DFT results

r2SCAN meta-GGA run on TlGaO3 (space group R-3) finished: modulus of rigidity = 55 GPa, elastic modulus = 149 GPa
r2SCAN+U+rVV10 run on Cr2Ge3O10 (space group Cm) finished: modulus of rigidity = 132 GPa, elastic modulus = 339 GPa